According to HSE06, Cr_Si in low quartz (silica) (charge -1, spin 3/2, about C2 symmetry, nucleus: O with 1 Si at 1.58 Å and 1 Cr at 1.83 Å, 1.83 Å from the atom with the most spin, mean of 2 alike) has a p-orbital spin population in the atom's PAW sphere of 0.012 electrons. At the HSE06 level, interstitial Co in monoclinic HfO2 (P21/c) (charge +1, spin 1, about Ci symmetry, nucleus: O with 4 Hf at 2.17 to 2.27 Å, 2.61 Å from the atom with the most spin, mean of 2 alike) shows a p-orbital spin population in the atom's PAW sphere of 0.013 electrons.